DFT results

P impurity at the Σ5 (210)[001] symmetric tilt grain boundary in face-centered cubic Cu (solute on the Cu site 1.1 Å away from the interface plane, boundary area of 0.86 nm² per solute atom) was studied in DFT (r2SCAN) (remark: this method missed its lab check), where its segregation energy ΔE_seg from a bulk Cu substitutional site (negative if bound) equals -0.90 eV.